Pca21-phase HfO$_2$ in which Zr fills adjacent cation planes normal to a in turn, on 25% of the cation sites, zero stress, Hf$_{24}$Zr$_8$O$_{64}$ supercell, homogeneous switching with the polar and spacer layers exchanging roles by DFT (PBEsol) (remark: not checked against measurements; another path to the same state is lower) → polarization reversal barrier 93.6 meV per formula unit
Sr-doped polar orthorhombic HfO$_2$ (Pca2₁) with Sr on 3.12% of cation sites and charge-compensating vacancies on 1.56% of O sites, ε = +1% (biaxial), (111) film, Hf$_{31}$SrO$_{63}$ SQS supercell, uniform P reversal, spacer and polar layers trading places by DFT (PBEsol) (remark: not checked against measurements; another path to the same state is lower) → polarization reversal barrier 78.0 meV per formula unit
polar o-Hf$_{0.5}$Zr$_{0.5}$O$_2$ co-doped on the cation sublattice with In (6.25%) and Ta (6.25%), stress-free, single Hf$_{14}$Zr$_{14}$In$_2$Ta$_2$O$_{64}$ special quasirandom structure, lowest-barrier path found without constraints for polarization reversal in 32 formula units by r²SCAN+rVV10 (remark: not checked against measurements) → polarization reversal barrier 50.7 meV per formula unit
polar orthorhombic (Pca21) ZrO2 with Be on 3.12% of the cation sites and compensating vacancies on 1.56% of the O sites, stress-free, one quasi-random Zr31BeO63 cell, uniform polarization reversal through the tetragonal structure by DFT (LDA) (remark: not checked against measurements) → polarization reversal barrier 19.0 meV per formula unit, total energy change on polarization reversal with the dopant configuration frozen 3.8 meV per formula unit, c-axis spontaneous polarization, half the polarization change on switching 51.6 μC/cm2